Computed values

double perovskite LiSr2ReO6 (space group Fm-3m, cubic) by DFT-r2SCAN → lattice parameter a 7.848 angstrom, theoretical density 6.382 g/cm³, average nearest-neighbor distance 2.069 angstrom, shortest bond length from Li to its first coordination sphere 2.054 angstrom, longest Li–neighbour distance in the first coordination sphere 2.054 angstrom
Zr3Mo4CrN8 (space group P3m1), -0.8% uniaxial strain along [0001] by DFT-PBEsol (remark: doubtful) → lattice parameter a 2.917 angstrom, c-axis length 22.47 angstrom, theoretical density 8.239 g/cm³, average nearest-neighbor distance 2.167 angstrom, shortest bond length from Mo to its first coordination sphere 2.156 angstrom, longest Mo–neighbour distance in the first coordination sphere 2.189 angstrom